* amorphous InGaZnO_x (In/Ga/Zn molar ratio 1/1/2), O atom (bonded to 2 In and 1 Ga; 2.66 Å from the defect) at an O vacancy holding two H (charge +2; as one H on metal and a hydroxyl; the missing O was bonded to 2 In and 2 Zn; nearest metals Zn at 1.9 Å, In at 2.2 Å, In at 2.5 Å, Zn at 2.6 Å and Ga at 3.3 Å): LAK on r2SCAN geometries (remark: such values missed their lab check; a learned potential made the glass) electric quadrupole coupling constant C_Q of the O-17 nucleus 4.59 MHz
* amorphous In-Ga oxide (In:Ga = 2:1), O atom (bonded to 2 In and 2 Ga; 3.44 Å from the defect) at an O vacancy (charge 0; the missing O was bonded to 4 In; nearest metals In at 1.6 Å, In at 2.2 Å, In at 2.2 Å, In at 2.6 Å and In at 3.6 Å): LAK on r2SCAN geometries (remark: such values missed their lab check; a learned potential made the glass) electric quadrupole coupling constant C_Q of the O-17 nucleus 3.20 MHz
* amorphous In-Ga-Zn oxide (In:Ga:Zn = 3:2:1), O atom (bonded to 3 In; to 4 In without the defect; 3.61 Å from the defect) at interstitial H (charge -1; as a hydroxyl; nearest metals In at 2.5 Å, In at 2.6 Å, Ga at 2.6 Å, In at 2.6 Å and In at 2.8 Å): HSE06 on r2SCAN geometries (remark: such values missed their lab check; a learned potential made the glass; it may ionize in a larger cell; metals trap two of the electrons, and in HSE06 such forms are almost never as stable as charge +1) electric quadrupole coupling constant C_Q of the O-17 nucleus 4.23 MHz
* amorphous InGaZnO_x (In/Ga/Zn molar ratio 2/3/1), O atom (bonded to 2 Ga and 1 Zn; 3.74 Å from the defect) at an O vacancy (charge +2; the missing O was bonded to 2 Ga and 1 Zn; nearest metals Zn at 2.2 Å, In at 2.5 Å, Ga at 2.7 Å, Ga at 3.0 Å and Zn at 3.2 Å): HSE06 on r2SCAN geometries (remark: such values missed their lab check; a learned potential made the glass) electric quadrupole coupling constant C_Q of the O-17 nucleus 5.70 MHz
* amorphous indium gallium oxide with an atomic In:Ga ratio of 1:2, O atom (bonded to 1 In and 3 Ga at 1.83 to 2.60 Å), sample 4, generated by quenching, no defect introduced: HSE06 on r2SCAN geometries (remark: such values missed their lab check; a learned potential made the glass; the sign means little, as η is near 1) electric quadrupole coupling constant C_Q of the O-17 nucleus 2.93 MHz
* amorphous InGaZnO_x (In/Ga/Zn molar ratio 2/1/3), O atom (bonded to 1 In and 3 Zn at 1.94 to 2.19 Å), sample 6, generated by quenching, no defect introduced: HSE06 on r2SCAN geometries (remark: such values missed their lab check; a learned potential made the glass) electric quadrupole coupling constant C_Q of the O-17 nucleus 1.26 MHz
* amorphous indium zinc oxide with an atomic In:Zn ratio of 1:2, O atom (bonded to 4 In; 2.73 Å from the defect) at an O vacancy holding one H (charge -1; as H on metal; the missing O was bonded to 2 In and 2 Zn; nearest metals Zn at 1.9 Å, In at 2.1 Å, Zn at 2.4 Å, In at 2.5 Å and Zn at 2.9 Å): LAK on r2SCAN geometries (remark: such values missed their lab check; a learned potential made the glass; it may ionize in a larger cell; metals trap two of the electrons, and in HSE06 such forms are almost never as stable as charge +1; includes a lasting rearrangement of the glass) electric quadrupole coupling constant C_Q of the O-17 nucleus 0.92 MHz
* amorphous InGaZnO_x (In/Ga/Zn molar ratio 1/4/1), O atom (bonded to 1 Ga and 2 Zn at 1.81 to 1.98 Å), sample 5, generated by quenching, no defect introduced: HSE06 on r2SCAN geometries (remark: such values missed their lab check; a learned potential made the glass; the sign means little, as η is near 1) electric quadrupole coupling constant C_Q of the O-17 nucleus -5.01 MHz
* amorphous In-Ga-Zn oxide (In:Ga:Zn = 1:3:6), O atom (bonded to 1 Ga and 3 Zn; 3.04 Å from the defect) at an O vacancy holding one H (charge +1; as H on metal; the missing O was bonded to 1 In, 1 Ga and 2 Zn; nearest metals Zn at 1.9 Å, Zn at 2.0 Å, Ga at 2.4 Å, In at 2.4 Å and Zn at 2.9 Å): LAK on r2SCAN geometries (remark: such values missed their lab check; a learned potential made the glass) electric quadrupole coupling constant C_Q of the O-17 nucleus 3.80 MHz
* amorphous In-Ga-Zn oxide (In:Ga:Zn = 3:1:1), O atom (bonded to 2 In and 1 Ga at 1.82 to 2.13 Å), defect-free, quenched sample 6: HSE06 on r2SCAN geometries (remark: such values missed their lab check; a learned potential made the glass) electric quadrupole coupling constant C_Q of the O-17 nucleus 6.23 MHz